Calculated properties

Within HSE06 + SOC, holes in Ba2YInS5 (space group Cmc21) is found to have a Seebeck coefficient α for a doping density of 1e+18/cm³ at 300 K of 529 uV/K, a Seebeck coefficient α for a doping density of 1e+19/cm³ at 300 K of 335 uV/K, a Seebeck coefficient α for a doping density of 1e+20/cm³ at 300 K of 165 uV/K and a Seebeck coefficient α for a doping density of 1e+21/cm³ at 300 K of 67 uV/K.
Electron carriers in ZrGeTeSe<sub>3</sub> (space group Cmc2<sub>1</sub>, #36) was studied in HSE06 + SOC, where its Seebeck coefficient α for a doping density of 1e+18/cm³ at 300 K equals -479 uV/K, its Seebeck coefficient α for a doping density of 1e+19/cm³ at 300 K equals -284 uV/K, its Seebeck coefficient α for a doping density of 1e+20/cm³ at 300 K equals -123 uV/K and its Seebeck coefficient α for a doping density of 1e+21/cm³ at 300 K equals -30 uV/K.
Within HSE06 + SOC, electrons in Hf2ZrNiPd3As4 (space group Pm) is found to have a Seebeck coefficient α for a doping density of 1e+18/cm³ at 300 K of -3 uV/K, a Seebeck coefficient α for a doping density of 1e+19/cm³ at 300 K of -3 uV/K, a Seebeck coefficient α for a doping density of 1e+20/cm³ at 300 K of -6 uV/K and a Seebeck coefficient α for a doping density of 1e+21/cm³ at 300 K of -17 uV/K.
Within r2SCAN + SOC, electron carriers in CuGaSeS (space group Cc, #9) is found to have a Seebeck coefficient α for a doping density of 1e+18/cm³ at 300 K of -239 uV/K, a Seebeck coefficient α for a doping density of 1e+19/cm³ at 300 K of -86 uV/K and a Seebeck coefficient α for a doping density of 1e+20/cm³ at 300 K of -25 uV/K.
Within HSE06 + SOC, holes in the valence band of Ba<sub>2</sub>OSe (space group P4/nmm, #129) is found to have a Seebeck coefficient α for a doping density of 1e+18/cm³ at 300 K of 608 uV/K, a Seebeck coefficient α for a doping density of 1e+19/cm³ at 300 K of 410 uV/K, a Seebeck coefficient α for a doping density of 1e+20/cm³ at 300 K of 221 uV/K and a Seebeck coefficient α for a doping density of 1e+21/cm³ at 300 K of 82 uV/K.
Within r2SCAN + SOC, holes in the valence band of 3R beta-copper(I) thiocyanate (space group R3m, #160) is found to have a Seebeck coefficient α for a doping density of 1e+18/cm³ at 300 K of 550 uV/K, a Seebeck coefficient α for a doping density of 1e+19/cm³ at 300 K of 354 uV/K, a Seebeck coefficient α for a doping density of 1e+20/cm³ at 300 K of 175 uV/K and a Seebeck coefficient α for a doping density of 1e+21/cm³ at 300 K of 50 uV/K.
Holes in the valence band of Li<sub>7</sub>Sn<sub>2</sub> (space group Cmmm, #65) was studied in r2SCAN + SOC (remark: The undoped crystal's own electrons and holes change the coefficient by 10 μV/K or more up to 10²⁰ per cm³ at 300 K, up to 10²¹ at 600 K and up to 10²¹ at 900 K, and the second set's often at heavier doping and lower temperature too. Those values, of which some even have their sign reversed, hang on the overlap, and on giving electrons and holes the same relaxation time. r2SCAN can close a real gap. HSE06 gives these bands no gap), where its Seebeck coefficient α for a doping density of 1e+18/cm³ at 300 K equals -7 uV/K, its Seebeck coefficient α for a doping density of 1e+19/cm³ at 300 K equals -7 uV/K, its Seebeck coefficient α for a doping density of 1e+20/cm³ at 300 K equals -6 uV/K and its Seebeck coefficient α for a doping density of 1e+21/cm³ at 300 K equals -1 uV/K.
Holes in YScO3 (space group R-3) was studied in HSE06 + SOC, where its Seebeck coefficient α for a doping density of 1e+18/cm³ at 300 K equals 815 uV/K, its Seebeck coefficient α for a doping density of 1e+19/cm³ at 300 K equals 616 uV/K, its Seebeck coefficient α for a doping density of 1e+20/cm³ at 300 K equals 418 uV/K and its Seebeck coefficient α for a doping density of 1e+21/cm³ at 300 K equals 222 uV/K.